Simulation summary

Nb2W2CN in I-4m2 was studied in DFT (PBEsol), where its density of states within about 0.2 eV of the Fermi level equals 0.397 states/eV per atom, its shear modulus (Hill average) equals 168.5 GPa, its Young's modulus (Hill average) equals 426.3 GPa, its elastic constant C11 equals 642.3 GPa, its elastic constant C12 equals 127.4 GPa and its elastic constant C13 equals 186.2 GPa. Within HSE12s+SOC, orthorhombic W<sub>3</sub>NbC<sub>4</sub> in Amm2 is found to have a density of states within about 0.2 eV of the Fermi level of 0.339 states/eV per atom. Within SG4, tetragonal BaRhIrGa<sub>2</sub> in I-4m2 is found to have a density of states within about 0.2 eV of the Fermi level of 0.317 states/eV per atom, a shear modulus (Hill average) of 43.20 GPa, a Young's modulus (Hill average) of 109.7 GPa, an elastic constant C11 of 158.9 GPa, an elastic constant C12 of 61.16 GPa and an elastic constant C13 of 52.36 GPa. Within rev-vdW-DF2, triclinic Ba<sub>3</sub>SrN<sub>4</sub>Br<sub>2</sub> in P1 is found to have a density of states within about 0.2 eV of the Fermi level of 0.492 states/eV per atom. Within rev-vdW-DF2, tetragonal TiNb in I4/mmm is found to have a density of states within about 0.2 eV of the Fermi level of 1.852 states/eV per atom. TiV2 in Cmmm was studied in r2SCAN+SOC, where its density of states within about 0.2 eV of the Fermi level equals 1.354 states/eV per atom. Within DFT (PBEsol), orthorhombic Ti<sub>2</sub>Ga in Cmcm is found to have a density of states within about 0.2 eV of the Fermi level of 1.009 states/eV per atom. tetragonal PbGe<sub>4</sub>C in I-4m2 (at 3 GPa) was studied in hybrid DFT (HSE06), where its density of states within about 0.2 eV of the Fermi level equals 0.192 states/eV per atom. rhombohedral Pt<sub>2</sub>NiAl<sub>3</sub> in R3m was studied in hybrid DFT (HSE06), where its density of states within about 0.2 eV of the Fermi level equals 0.350 states/eV per atom. cubic ZrAuCuAl in F-43m (on the lattice of ZrNiCuAl) was studied in SOGGA11, where its density of states within about 0.2 eV of the Fermi level equals 0.339 states/eV per atom. tetragonal YNiHgSi<sub>2</sub> in I-4m2 was studied in LAK, where its density of states within about 0.2 eV of the Fermi level equals 0.236 states/eV per atom. Within HISS, rhombohedral Ca<sub>2</sub>Co<sub>3</sub>Au in R-3m (-2% biaxial strain in the (10-10) plane) (remark: doubtful: this method may have relaxed the cell to another structure than the given one) is found to have a density of states within about 0.2 eV of the Fermi level of 0.251 states/eV per atom, a spin polarisation near the Fermi level of 27.68 %, a largest spin moment on one atom of 2.004 μB, an energy relative to the unstrained cell of -0.906 meV/atom and a mean in-plane stress, positive in tension of -1.583 GPa. Within HISS+SOC, tetragonal TiW<sub>2</sub>Pt<sub>2</sub>Al<sub>3</sub> in P4mm is found to have a density of states within about 0.2 eV of the Fermi level of 0.279 states/eV per atom. tetragonal PdFeOTe in P4/nmm (-1.5% uniaxial strain along [110], other dimensions held) was studied in DFT (r2SCAN) (remark: doubtful: it relaxed to a cell whose proportions differ from the given one's by over 8%), where its density of states within about 0.2 eV of the Fermi level equals 0.438 states/eV per atom, its spin polarisation near the Fermi level equals -31.46 %, its largest spin moment on one atom equals 3.721 μB, its energy relative to the unstrained cell equals 3.133 meV/atom and its uniaxial stress, positive in tension equals -3.821 GPa. Within hybrid DFT (HSE06), MgZnGa in I4mm (remark: doubtful: the k-mesh, or the interpolation on it, may be too coarse) is found to have a density of states within about 0.2 eV of the Fermi level of 0.321 states/eV per atom and a mean Fermi velocity of 12.97 10⁵ m/s. Sc4Zr2Al2ON in I4/mmm was studied in hybrid DFT (HSE06), where its density of states within about 0.2 eV of the Fermi level equals 0.540 states/eV per atom. Within MGGAC, monoclinic RuGe<sub>2</sub> in C2/m (at 10 GPa) (remark: doubtful: the average over energy may be far from the value at the Fermi level itself, and can even change the other way) is found to have a density of states within about 0.2 eV of the Fermi level of 0.147 states/eV per atom. tetragonal BaIn<sub>4</sub>GeSi<sub>2</sub> in P4/mmm (on the lattice of BaMg4GeSi2) was studied in DFT (PBEsol), where its density of states within about 0.2 eV of the Fermi level equals 0.522 states/eV per atom. monoclinic Ta<sub>2</sub>Nb<sub>2</sub>Pt in Cm (+3.6% uniaxial strain along [010], other dimensions held) was studied in DFT (PBEsol), where its density of states within about 0.2 eV of the Fermi level equals 0.818 states/eV per atom, its energy relative to the unstrained cell equals 19.40 meV/atom and its uniaxial stress, positive in tension equals 9.600 GPa. cubic NiIn<sub>2</sub> in Fm-3m (-1% biaxial strain in the (001) plane) was studied in DFT (PBEsol), where its density of states within about 0.2 eV of the Fermi level equals 0.434 states/eV per atom, its mean Fermi velocity equals 9.818 10⁵ m/s, its energy relative to the unstrained cell equals 2.093 meV/atom and its mean in-plane stress, positive in tension equals -1.720 GPa. rhombohedral Ti<sub>6</sub>GaN in R-3 was studied in rev-vdW-DF2, where its density of states within about 0.2 eV of the Fermi level equals 1.004 states/eV per atom. Within optB88-vdW, cubic Fe<sub>2</sub>NiPb in F-43m is found to have a density of states within about 0.2 eV of the Fermi level of 0.682 states/eV per atom, a mean Fermi velocity of 3.696 10⁵ m/s, a spin polarisation near the Fermi level of -34.42 % and a largest spin moment on one atom of 2.737 μB. Within HISS, Ti2AlN in P63/mmc is found to have a density of states within about 0.2 eV of the Fermi level of 0.355 states/eV per atom. tetragonal Zr<sub>3</sub>NbZn<sub>2</sub> in P4/mmm was studied in hybrid DFT (HSE06), where its density of states within about 0.2 eV of the Fermi level equals 0.785 states/eV per atom, its shear modulus (Hill average) equals 25.44 GPa, its Young's modulus (Hill average) equals 70.73 GPa, its elastic constant C11 equals 123.6 GPa, its elastic constant C12 equals 119.3 GPa and its elastic constant C13 equals 90.26 GPa.